Calculated properties

With r²SCAN-D4//ωB97X-D3(BJ), we obtain for the reactant complex of the gas-phase oxygen transfer Ir(EtCp) + N2O → IrO(EtCp) + N2 (2S+1 = 3) (remark: not checked against measurements; strong spin-orbit coupling is left out) a H − H(separated reactants) at 298 K of -160.6 kJ mol⁻¹.
Calculations on the RhH(CH2CHCH2)2···Si(CH2CHCH2)(CH3)3 product complex formed by gas-phase ligand exchange between Rh(CH2CHCH2)3 and SiH(CH3)3 (singlet state) with PW6B95-D3(BJ)//ωB97X-D3(BJ) (remark: not checked against measurements) yield a H − H(separated reactants) at 298 K of -17.3 kJ mol⁻¹.
Calculations on the reactant complex of the gas-phase oxidative addition Ru(acac)2(CO) + NH3 → RuH(acac)2(NH2)(CO) (singlet; acac: acetylacetonate) with ωB97M-V//ωB97X-D3(BJ) (remark: not checked against measurements) yield a H − H(separated reactants) at 298 K of -127.4 kJ mol⁻¹.
Calculations on an intermediate of the gas-phase ligand exchange Rh(C2H4)2(acac) + Al(CH3)3 → Rh(C2H4)2(CH3) + Al(acac)(CH3)2 (singlet, with both the old and the new bonds; acac: acetylacetonate) with PW6B95-D3(BJ)//ωB97X-D3(BJ) (remark: not checked against measurements) yield a H − H(separated reactants) at 298 K of -76.5 kJ mol⁻¹.
Calculations on the product complex of the gas-phase reaction HfCpCl3 + Si(OCH3)(OSiH3)3 → Hf(OSi(OSiH3)3)Cl3 + cyclo[CH(CH3)CHCHCHCH] (singlet; second reactant: a molecular model of a methoxy group; surface modeled: silica) with PW6B95-D3(BJ)//ωB97X-D3(BJ) (remark: not checked against measurements) yield a H − H(separated reactants) at 298 K of -86.2 kJ mol⁻¹.
With PBE0-D3(BJ)//ωB97X-D3(BJ), we obtain for the reactant complex of the gas-phase reaction Hf(CH3O)3Cp + B(OH)(OSiH3)2 → Hf(OB(OSiH3)2)(CH3O)2Cp + CH3OH (singlet; second reactant: a molecular model of boron's hydroxyl; surface modeled: silica) (remark: not checked against measurements) a H − H(separated reactants) at 298 K of -74.7 kJ mol⁻¹.
Calculations on an intermediate in the gas-phase ligand-exchange reaction YCl3 + BH3 → YHCl2 + BH2Cl (S = 0, new bonds formed and old bonds not yet broken) with PBE0-D3(BJ)//ωB97X-D3(BJ) (remark: not checked against measurements) yield a H − H(separated reactants) at 298 K of -130.1 kJ mol⁻¹.
With ωB97M-V//ωB97X-D3(BJ), we obtain for the reactant complex of the gas-phase reaction Si(CH3)2(N(CH3)2)2 + cyclo[OSiH2OSiH2OSiH2] → Si(CH3)2(N(CH3)2)(OSiH2OSiH2OSiH2N(CH3)2) (singlet; second reactant: a molecular model of a siloxane ring of three Si; surface modeled: silica) (remark: not checked against measurements) a H − H(separated reactants) at 298 K of -23.4 kJ mol⁻¹.
Calculations on the precursor complex for gas-phase conversion of MoOCl4 and SiH(OSiH3)3 into MoH(O)Cl3 and SiCl(OSiH3)3 (singlet; second reactant: a molecular model of a hydride; surface modeled: silica) with ωB97M-V//ωB97X-D3(BJ) (remark: not checked against measurements) yield a H − H(separated reactants) at 298 K of -46.2 kJ mol⁻¹.
Calculations on the pre-reaction complex of the gas-phase protolysis RuOF4 + N2H4 → RuO(NH2NH)F3 + HF (singlet state) with PW6B95-D3(BJ)//ωB97X-D3(BJ) (remark: not checked against measurements; spin-contaminated) yield a H − H(separated reactants) at 298 K of -105.0 kJ mol⁻¹.
With PBE0-D3(BJ)//ωB97X-D3(BJ), we obtain for an intermediate in the gas-phase ligand-exchange reaction ScBr3 + AlH3 → ScHBr2 + AlH2Br (S = 0, new bonds formed and old bonds not yet broken) (remark: not checked against measurements) a H − H(separated reactants) at 298 K of -149.3 kJ mol⁻¹.
Calculations on the reactant complex of the gas-phase oxygen transfer Ru(dmbd)(CO)2 + N2O → RuO(dmbd)(CO)2 + N2 (singlet; dmbd: 2,3-dimethylbutadiene) with PBE0-D3(BJ)//ωB97X-D3(BJ) (remark: not checked against measurements) yield a H − H(separated reactants) at 298 K of -60.9 kJ mol⁻¹.